{"formula": "2H-MoS2", "sg": "P63/mmc", "case": "interstitial Fe", "xc": "r²SCAN+rVV10 with HSE06 band edges", "remark": "a lower state may be missing; a charge may not be stable", "highest stable charge q [e]": 2, "lowest stable net charge [e]": -2}
{"formula": "2H-WS2", "sg": "No. 194", "case": "Ga substitutional on W", "xc": "DD-RSH-CAM", "remark": "a lower state may be missing; this method missed its lab check", "highest stable charge q [e]": 0.00}
{"formula": "4H-SiC", "sg": "P63mc", "case": "Fe on C's site, on the 2a site with 4 Si neighbours at a mean 1.89 Å", "xc": "r²SCAN with HSE06 band edges", "remark": "this method missed its lab check", "highest stable charge q [e]": 3}
{"formula": "AlN", "case": "C substitutional on Al", "xc": "r²SCAN with HSE06 band edges", "remark": "this method missed its lab check", "highest stable charge q [e]": 1, "lowest stable net charge [e]": -1}